crystal, symmetry, experiment, method, result
Ag2Zn3Ga2, "C2/m, No. 12", -, DFT-r2SCAN, volume-specific absorption cross-section σ_abs/V of a small sphere in H₂O (400–700 nm) 8.2 μm²/μm³; volume-specific absorption cross-section σ_abs/V of a small sphere in H₂O (700–1350 nm) 1.9 μm²/μm³
CsLaMnTe3, "Cmcm, No. 63", -, r2SCAN+rVV10, Cs 5p orbital occupancy per atom 6.0; band center ε_5p − E_VBM of occupied Cs states -8.09 eV; La 5d orbital occupancy per atom 1.9; La 4f orbital occupancy per atom 0.2; band center ε_4f − E_VBM of occupied La states -0.74 eV; Mn 3d orbital occupancy per atom 5.4
Ba2Pd5Sn4, "Fmmm, No. 69", -, DFT-r2SCAN, Drude plasma energy ħΩ_p 3.59 eV; root-mean-square Fermi velocity 4.53 ×10⁵ m/s; product of resistivity and mean free path 18.5 ×10⁻¹⁶ Ω m²; minimum plasma frequency 3.11 eV; maximum Drude plasma frequency 4.06 eV; ρλ along the most favorable axis 15.5 ×10⁻¹⁶ Ω m²
Sr2Ni3IrAs4, "P-4m2, No. 115", -, DFT-r2SCAN, dNN(Ni–As) 2.39 Å; dNN(Ir–As) 2.51 Å; dNN(Sr–As) 3.20 Å
La6Ir3Au, "P2_1/m, No. 11", -, DFT-r2SCAN, calculated band gap with SOC 0.00 eV
Nb3WMn8, "P3m1, No. 156", -, DFT-r2SCAN, average Bader volume of Nb 15.7 Å³; average Bader volume of W 19.6 Å³; average Bader volume of Mn 13.2 Å³
half-Heusler MgCuSn, -, -, DFT-r2SCAN, unscreened plasma energy of the conduction electrons 7.10 eV; ħω of the lowest plasmon 2.03 eV; transparency window width above the plasmon energy 0.02 eV; plasmonic figure of merit −ε′/ε″ at 633 nm 1.1; solar absorptance of an opaque sample 32 %; visible transmittance T_vis at a film thickness of 10 nm 69 %
AlSe2, "C2/m, No. 12", -, r2SCAN+rVV10, Al 3p orbital occupancy per atom 1.7; Se 4p orbital occupancy per atom 4.4; band center ε_4p − E_VBM of occupied Se states -3.01 eV
RbFeF3, "Cmmm, No. 65", RbFeF3 (Pm-3m): ordered moment = 4.6 μB (for Fe), DFT-HSE06, max abs(m) in Fe atomic spheres 3.49 μ_B
AgSn2, "I4/mcm, No. 140", -, DFT-r2SCAN, unscreened plasma energy of the conduction electrons 7.11 eV; unscreened plasma energy (minimum over polarisation directions) 7.01 eV; ħω of the lowest plasmon 12.16 eV; plasmonic figure of merit −ε′/ε″ at 633 nm 0.98; solar absorptance of an opaque sample 21 %; visible transmittance T_vis at a film thickness of 10 nm 14 %
Zr3MoMn8, "P1, No. 1", -, DFT-r2SCAN, density of electronic states at εF 0.87 per eV per atom
Ca4PdAg, "P4/mcc, No. 124", -, DFT-r2SCAN, Ca-site Vzz 2.42 ×10²¹ V/m²; calcium electric field gradient (EFG) asymmetry parameter 0.72; absolute value of the nuclear quadrupole coupling constant of calcium 2.38 MHz; highest pure quadrupole resonance frequency of calcium 0.483 MHz; Pd-site Vzz -6.91 ×10²¹ V/m²; palladium electric field gradient (EFG) asymmetry parameter 0.00
LaGa3, C2/m, -, DFT-r2SCAN, formation energy from the elements -0.68 eV/atom
NiIrPt2, R3m, -, DFT-r2SCAN, max. atomic-sphere spin moment ms 0.87 μ_B
Cs3Sr2CaF9, "P-3m1, No. 164", -, DFT-r2SCAN, formation energy from the elements -3.69 eV/atom
Sc3Ir7P4, "C2/m, No. 12", -, DFT-r2SCAN, Drude plasma energy ħΩ_p 2.69 eV; root-mean-square Fermi velocity 3.56 ×10⁵ m/s; product of resistivity and mean free path 26.2 ×10⁻¹⁶ Ω m²; minimum plasma frequency 1.96 eV; maximum Drude plasma frequency 3.22 eV; ρλ along the most favorable axis 19.2 ×10⁻¹⁶ Ω m²
RbBBr4, "Pmn2_1, No. 31", -, r2SCAN+rVV10, b-axis electron effective mass 0.67 m_e; electron effective mass along the a axis 2.0 m_e; electron effective mass me* along the c direction 3.9 m_e
Au8ZnGe2, "C2/m, No. 12", -, DFT-r2SCAN, Re(ε) at 633 nm -18; imaginary relative permittivity (2nk) at 633 nm 18
PbTbCuSe3, "Pnma, No. 62", -, DFT-r2SCAN, effective hole mass parallel to b 0.53 m_e; hole effective mass along a 1.8 m_e; hole effective mass along the c axis 2.1 m_e
La4Ru2In5, P2/m, -, DFT-r2SCAN, In 5s orbital occupancy per atom 1.2; occupied In 5s band center relative to the Fermi level -5.32 eV; In 5p orbital occupancy per atom 1.9; occupied In 5p band center relative to the Fermi level -2.07 eV
Sr2EuAsCl3, "P4/mmm, No. 123", -, r2SCAN+rVV10 shifted to the HSE06 gap, ordinary refractive index at 589 nm 2.24; refractive index n in the crystallographic c direction at λ = 589 nm 2.46
RbPaSe2, "R-3m, No. 166", -, r2SCAN+rVV10, calculated bandgap 0.00 eV
SrRuO3, "Cmmm, No. 65", -, DFT-r2SCAN, formation energy from the elements -1.96 eV/atom
Li2ReCl6, "R-3, No. 148", -, r2SCAN+rVV10, mean local plus induced spin moment per Re atom 3 μ_B
RbZn4(BO3)3, "P2/c, No. 13", -, r2SCAN shifted to the HSE06 gap, principal index of refraction at λ = 589 nm with vibration direction 43° from c 1.61; refractive index at 589 nm for light polarized along b 1.67; n(589 nm) at 45° from the a axis 1.68
V2Rh3Cu, "Cmmm, No. 65", -, DFT-r2SCAN, absolute value of the nuclear quadrupole coupling constant of copper 9.54 MHz; highest pure quadrupole resonance frequency of copper 5.46 MHz
Sc6Ge2SiSe3, "C2/m, No. 12", -, DFT-r2SCAN, "L* 70; CIELAB a* (+ red, − green) 2; CIE 1976 b* coordinate 3; C* value in CIELAB color space 4"
BaAu2Ge2, "I4/mmm, No. 139", -, DFT-r2SCAN, density of electronic states at εF 0.35 per eV per atom
Y5Zn2Se2, "Cmce, No. 64", -, DFT-r2SCAN, calculated bandgap 0.00 eV
C6H5Cl3Se, P-1, -, r2SCAN+rVV10, n-type DOS effective mass 2.5 m_e; conduction band effective density of states Nc at room temperature 1e+20 cm^-3; ΔE to next CB 0.03 eV; hole effective mass mp* 3.7 m_e; mdh* 5.9 m_e; effective density of states at the valence band edge at room temperature 3.6e+20 cm^-3
MoO3, "Cmcm, No. 63", "MoO3 (α): band gap = 3.0 eV (approximate, reported values vary from 2.7 to 3.2 eV)", GW (G0W0 from r2SCAN), calculated bandgap 3.05 eV
Mg3Ti4(PO4)6, "P-1, No. 2", -, r2SCAN+U, cell volume per atom 11.3 A^3/atom